Computed values

| formula | space group | case | method | remark | result |
|---|---|---|---|---|---|
| AlMoV₂ | #131 | Mo-site Re, substituted fraction x = 1/8 | hybrid DFT (HSE06) | - | DOS near EF (about ±0.4 eV) 0.695 states/eV per atom |
| AlCu₃Ni₄(1 0 0) slab | #139 | thickness t = 3.6 Å | hybrid DFT (HSE06) | - | work function φ 4.82 eV |
| AgCu2Al | P4mm | (110) surface, 8.7 Å film | DFT (PBEsol) | doubtful: the cells may differ in a second way, such as a distortion that only some of them made, so their differences needn't come from the stated change | E_surf 1.27 J/m^2 |
| IrSbP | P21/c | - | AK13 | - | CBM effective mass 1.77 m_e |